- amorphous indium gallium zinc oxide with an atomic ratio of In:Ga:Zn = 4:1:1, O atom (bonded to 4 In; 2.65 Å from the defect) at an O vacancy holding one H (charge -1; as H on metal; the missing O was bonded to 2 In and 1 Ga; nearest metals In at 1.7 Å, In at 1.8 Å, In at 2.1 Å, In at 3.0 Å and In at 3.6 Å): LAK on r²SCAN geometries (remark: such values missed their lab check; a learned potential made the glass; it may ionize in a larger cell; metals trap two of the electrons, and in HSE06 such forms are almost never as stable as charge +1) nuclear quadrupole coupling constant C_Q of ¹⁷O 1.79 MHz
- amorphous indium gallium zinc oxide with an atomic ratio of In:Ga:Zn = 2:1:1, O atom (neighbours Zn at 1.92 Å (which has 3 O), In at 2.10 Å (5 O), In at 2.12 Å (6 O); 2.68 Å from the defect) at interstitial H (charge -1; as H on metal; nearest metals Zn at 1.7 Å, Zn at 1.7 Å, In at 2.5 Å, Ga at 3.0 Å and Zn at 3.2 Å): DFT-r2SCAN (remark: such values missed their lab check; a learned potential made the glass; usually not the lowest form at this charge) nuclear quadrupole coupling constant C_Q of ¹⁷O 4.77 MHz, asymmetry η_Q of the quadrupole coupling tensor 0.47
- amorphous indium-zinc oxide (2:1 In:Zn), O atom (bonded to 3 In and 1 Zn; 3.30 Å from the defect) at an O vacancy holding one H (charge +1; as H on metal; the missing O was bonded to 3 In and 1 Zn; nearest metals Zn at 2.2 Å, In at 2.2 Å, In at 2.3 Å, In at 2.3 Å and Zn at 3.4 Å): LAK on r²SCAN geometries (remark: such values missed their lab check; a learned potential made the glass) nuclear quadrupole coupling constant C_Q of ¹⁷O 2.52 MHz
- amorphous indium gallium zinc oxide with an atomic ratio of In:Ga:Zn = 3:1:2, O atom (bonded to 3 In and 1 Ga at 1.87 to 2.49 Å), pristine, quenched model 4: HSE06 on r²SCAN geometries (remark: such values missed their lab check; a learned potential made the glass) nuclear quadrupole coupling constant C_Q of ¹⁷O -3.35 MHz
- amorphous InGaZnO4 of low density (4.75 g/cm³), O atom (bonded to 2 In and 1 Ga; 3.64 Å from the defect) at an O vacancy holding one H (charge +1; as H on metal; the missing O was bonded to 3 In; nearest metals In at 2.2 Å, In at 2.2 Å, In at 3.0 Å, Zn at 3.2 Å and In at 3.7 Å): HSE06 on r²SCAN geometries (remark: such values missed their lab check; a learned potential made the glass; the sign means little, as η is near 1) nuclear quadrupole coupling constant C_Q of ¹⁷O 4.12 MHz
- amorphous indium-zinc oxide (1:2 In:Zn), O atom (bonded to 3 In and 1 Zn; 3.84 Å from the defect) at interstitial H (charge +1; as a hydroxyl; nearest metals Zn at 2.5 Å, Zn at 2.6 Å, In at 2.6 Å, In at 2.6 Å and Zn at 2.8 Å): LAK on r²SCAN geometries (remark: such values missed their lab check; a learned potential made the glass) nuclear quadrupole coupling constant C_Q of ¹⁷O 2.52 MHz
- amorphous indium-gallium oxide (2:1 In:Ga), O atom (bonded to 3 In and 1 Ga; 2.94 Å from the defect) at an O vacancy holding one H (charge -1; as H on metal; the missing O was bonded to 3 In and 1 Ga; nearest metals In at 1.7 Å, Ga at 2.2 Å, In at 2.2 Å, Ga at 2.5 Å and Ga at 3.5 Å): LAK on r²SCAN geometries (remark: such values missed their lab check; a learned potential made the glass; metals trap two of the electrons, and in HSE06 such forms are almost never as stable as charge +1) nuclear quadrupole coupling constant C_Q of ¹⁷O 2.75 MHz
- amorphous indium gallium zinc oxide with an atomic ratio of In:Ga:Zn = 1:1:2, O atom (bonded to 1 In and 3 Zn; 3.04 Å from the defect) at an O vacancy holding two H (charge +2; as one H on metal and a hydroxyl; the missing O was bonded to 2 In and 2 Zn; nearest metals Zn at 1.8 Å, In at 2.1 Å, In at 2.4 Å, Zn at 3.0 Å and Ga at 3.4 Å): DFT-r2SCAN (remark: such values missed their lab check; a learned potential made the glass; the sign means little, as η is near 1) nuclear quadrupole coupling constant C_Q of ¹⁷O 1.35 MHz, asymmetry η_Q of the quadrupole coupling tensor 0.95